1. Si2 Zr1 (Cmcm), one P atom captured by the Zr monovacancy, P coordination: 2 Si + 5 Zr, one Si relocated (Si site → Zr site): DFT-r2SCAN shortest P-Si distance 2.34 Å, shortest P-Zr distance 2.71 Å, distance of P from the nearest ideal Si site (a vacated one) 0.04 Å